Simulation summary

1. bare (100) face of TiN, tricarbonyl(cycloheptatriene)molybdenum adsorbed on a full inhibitor layer of pyridine (bound by pyridine → C5H4N* + ½ H2; 4.5 per nm²), less one molecule per cell,, 1.78 nm² periodic slab model: r2SCAN+rVV10 (remark: not checked against measurements; its electronic state is in doubt) adsorption energy of the intact molecule, negative when bound -0.62 eV
2. amorphous HfO₂ surface bearing 6.7 OH groups per nm², (cyclopentadienyl)tris(dimethylamido)zirconium adsorbed on a full inhibitor layer of (dimethylamino)trimethylsilane (bound by SiMe3(NMe2) + H* → SiC3H9* + C2H7N; 2.5 per nm²), 1.19 nm² periodic slab model: ωB97M-V//r2SCAN+rVV10 (remark: not checked against measurements; one patch of a glass that a learned potential made) adsorption energy of the intact molecule, negative when bound -0.92 eV
3. clean Ru(0001), bis(N,N'-diisopropylacetamidinato)cobalt adsorbed, 1.57 nm² periodic slab model: rev-vdW-DF2//r2SCAN+rVV10 (remark: this method missed its lab check on desorption; the adsorbed molecule has a nearly broken bond) adsorption energy of the intact molecule, negative when bound -3.97 eV
4. amorphous SiO2 with 4.1 OH per nm², bis(N,N'-diisopropylacetamidinato)cobalt adsorbed on a full inhibitor layer of (dimethylamino)trimethylsilane (bound by SiMe3(NMe2) + H* → SiC3H9* + C2H7N; 2.8 per nm²), less one molecule per cell,, 1.45 nm² cell: ωB97M-V//r2SCAN+rVV10 (remark: not checked against measurements; one patch of a glass that a learned potential made; the slab has a lower form) adsorption energy of the intact molecule, negative when bound -0.93 eV